Computed values

DFT (r2SCAN) gives Cd2Hg4Se3S3 (space group P1, no. 1) ((010)-plane biaxial strain: -1%) a longest Se–X distance (X = first-shell neighbor) of 2.682 Å and a strain perpendicular to the (010) plane of 1.093 %.

hybrid DFT (HSE06) predicts that BaAg2GeS3Se (space group P21) (-3% biaxial strain in the (100) plane) has a longest Se–X distance (X = first-shell neighbor) of 2.953 Å and a strain perpendicular to the (100) plane of 4.748 %.

r²SCAN+D3(BJ) gives Bi4Se7S (space group Cm) (-1.6% uniaxial strain along [010]) a longest Se–X distance (X = first-shell neighbor) of 2.943 Å and a mean transverse normal strain of 0.397 %.

r²SCAN+D3(BJ) predicts that ordered TaSe0.25S2.75 (space group Pm, no. 6) ((010)-plane biaxial strain: +2%) has a longest Se–X distance (X = first-shell neighbor) of 2.636 Å and a strain perpendicular to the (010) plane of -0.489 %.